{"formula": "La5SiTe4", "sg": "I4/m", "case": "Y substituting for La (next to 2 Si and 4 Te), 1 in 20", "xc": "LDA", "remark": "doubtful: it includes the strain energy of another functional's geometry", "substitution energy [eV]": 0.35}
{"formula": "Ti5Ge3", "sg": "#193", "case": "point defect Na_{Ti} (8-fold site), 1 in 20", "xc": "TM", "remark": "doubtful: it includes the strain energy of another functional's geometry", "substitution energy [eV]": 3.08}
{"formula": "stibnite Sb2S3", "case": "point defect Ge_{Sb} (3-fold site), 1 in 16", "xc": "LDA", "remark": "doubtful: it includes the strain energy of another functional's geometry", "substitution energy [eV]": 0.71}
{"formula": "Ga2PdLaSi", "sg": "#5", "case": "point defect In_{Si}, 1 in 5", "xc": "MS-B86bl", "remark": "doubtful: it includes the strain energy of another functional's geometry", "substitution energy [eV]": 0.32}